1. PdAg2, (001) film, about 9 Å thick ({110} on the underlying cubic axes), with Cu for the outermost Ag: DFT (LDA) work function 5.07 eV
2. TaWMo(100) surface [I4mm], thickness t = 7.9 Å: DFT (PBEsol) work function 4.14 eV
3. ZrMoS4 [Pmmn], sheet, 2 ML: DFT (LDA) work function 6.39 eV
4. GaSe (gallium monoselenide), neutral Ga monovacancy in a sheet, supercell of 36 atoms: hybrid DFT (HSE06) (remark: doubtful) work function 5.99 eV